Simulation summary

## ferroelectric orthorhombic hafnium oxide, zirconium–vacancy complex (Zr(Hf)–V(O)), -1 charge state, spin-1/2, at the O site with 4 Hf neighbors at an average distance of 2.18 Å, near-C1 symmetry
DD-PBE0 on HSE06 geometries results
remark: the electron may be partly the host's own
N↑ − N↓ summed over all Hf atoms: 0.35 electrons
N↑ − N↓ summed over all O atoms: 0.28 electrons
N↑ − N↓ summed over all Zr atoms: 0.38 electrons